[SG4] orthorhombic SrMg2Rh (#63), In_Mg, 1 in 16: density of states within about 0.4 eV of the Fermi energy = 0.531 states/eV per atom
[DFT (r2SCAN)] orthorhombic ScCoSn4 (#69), neutral Sc_Sn (site 2 of 2), 24-atom cell: density of states within about 0.4 eV of the Fermi energy = 0.499 states/eV per atom
[vdW-DF2] trigonal NbWMoS6 (#156), As_S (site 1 of 6), 1 in 24: density of states within about 0.4 eV of the Fermi energy = 0.290 states/eV per atom
[rev-vdW-DF2] orthorhombic TaRhP (#62): density of states within about 0.4 eV of the Fermi energy = 0.580 states/eV per atom
[rVV10] trigonal Ti3S5Te (#156), neutral O_i, 36-atom cell: density of states within about 0.4 eV of the Fermi energy = 0.397 states/eV per atom
[DFT (r2SCAN)] cubic NbMnFeAl (#216): density of states within about 0.4 eV of the Fermi energy = 0.549 states/eV per atom, spin polarisation in the vicinity of the Fermi level = -18.08 %, largest local spin magnetic moment μ_spin = 3.435 μ_B
[r²SCAN+rVV10] cubic MgYAu2 (#225): density of states within about 0.4 eV of the Fermi energy = 0.492 states/eV per atom
[r²SCAN+SOC] orthorhombic HfTi5In6 (#71): density of states within about 0.4 eV of the Fermi energy = 0.735 states/eV per atom
[DFT (r2SCAN)] WMo2VSe8 (P3m1): density of states within about 0.4 eV of the Fermi energy = 0.110 states/eV per atom, spin polarisation in the vicinity of the Fermi level = -21.28 %, largest local spin magnetic moment μ_spin = 1.087 μ_B
[hybrid DFT (HSE06)] tetragonal MgPt2Ga (#123): density of states within about 0.4 eV of the Fermi energy = 0.191 states/eV per atom
[mBEEF] rhombohedral La4MgIn3 (#166): density of states within about 0.4 eV of the Fermi energy = 0.759 states/eV per atom
[hybrid DFT (HSE06)] B2 PdCu (#221), Re_Pd, 1 in 16 (remark: doubtful: a missing or small moment may come from starting with too little spin, or none): density of states within about 0.4 eV of the Fermi energy = 0.399 states/eV per atom
[r²SCAN+rVV10] orthorhombic FeCo5Al6 (#65): density of states within about 0.4 eV of the Fermi energy = 0.281 states/eV per atom
[rVV10] monoclinic TiCl3 (#15), neutral V_Cl (site 3 of 3), 32-atom cell: density of states within about 0.4 eV of the Fermi energy = 0.557 states/eV per atom, spin polarisation in the vicinity of the Fermi level = 84.93 %, total magnetization of the cell = 9 μ_B, largest local spin magnetic moment μ_spin = 1.101 μ_B
[DFT (r2SCAN)] orthorhombic Ca5Ge3H (#69), Bi_Ge (9-fold site), 1 in 12: density of states within about 0.4 eV of the Fermi energy = 0.430 states/eV per atom
[BEEF-vdW] tetragonal HfGaAl (#129), Si_Ga, 1 in 8: density of states within about 0.4 eV of the Fermi energy = 0.414 states/eV per atom
[DFT (r2SCAN)] C15 LuRh2, neutral N_i, 24-atom cell: density of states within about 0.4 eV of the Fermi energy = 0.688 states/eV per atom
[DFT (LDA)] cubic Mg2AuAg (#225), Pd_Au, 1 in 16 (remark: doubtful): density of states within about 0.4 eV of the Fermi energy = 0.271 states/eV per atom
[DFT (LDA)] Cu2In2Sb (C2/m), Ni substituting for Cu, 1 in 12: density of states within about 0.4 eV of the Fermi energy = 0.391 states/eV per atom
[AM05] cubic PdAl2 (#225), Zr_Al, 1 in 16: density of states within about 0.4 eV of the Fermi energy = 0.439 states/eV per atom
[SOGGA] Ta3Mo2Rh (P4/mmm), Cr substituting for Mo, 1 in 8: density of states within about 0.4 eV of the Fermi energy = 0.659 states/eV per atom
[DFT (r2SCAN)] Ca3Pt2Rh2Ge4 (C2/m): density of states within about 0.4 eV of the Fermi energy = 0.375 states/eV per atom
[DFT (r2SCAN)] hexagonal Ti4InSnC2 (#187), Al_In, 1 in 4: density of states within about 0.4 eV of the Fermi energy = 0.403 states/eV per atom
[hybrid DFT (HSE06)] cubic Cr2Ir (#227): density of states within about 0.4 eV of the Fermi energy = 0.507 states/eV per atom
[DFT-PBEsol] orthorhombic Sc2IrPd3Si4 (#21), In_Pd (4-fold site), 1 in 9: density of states within about 0.4 eV of the Fermi energy = 0.434 states/eV per atom
[DFT-PBEsol] orthorhombic Zr3TaN2 (#63), neutral O_i, 24-atom cell: density of states within about 0.4 eV of the Fermi energy = 0.450 states/eV per atom
[HISS] CaY3Ni8 (Cm), Co substituting for Ni (site 3 of 4), 1 in 24: density of states within about 0.4 eV of the Fermi energy = 0.398 states/eV per atom, spin polarisation in the vicinity of the Fermi level = -18.25 %, total magnetization of the cell = 5.521 μ_B, largest local spin magnetic moment μ_spin = 1.772 μ_B
[MS1] trigonal Mg3TiZn8 (#156): density of states within about 0.4 eV of the Fermi energy = 0.461 states/eV per atom
[hybrid DFT (HSE06)] monoclinic Ge4Bi3InTe10 (#6): density of states within about 0.4 eV of the Fermi energy = 0.176 states/eV per atom
[hybrid DFT (HSE06)] hexagonal MgAlB4 (#191): density of states within about 0.4 eV of the Fermi energy = 0.083 states/eV per atom
[optPBE-vdW] rhombohedral Ag3Zn2Al6 (#166): density of states within about 0.4 eV of the Fermi energy = 0.334 states/eV per atom
[DFT (r2SCAN)] tetragonal YCoGa5 (#123), Fe_Co, 1 in 4: density of states within about 0.4 eV of the Fermi energy = 0.309 states/eV per atom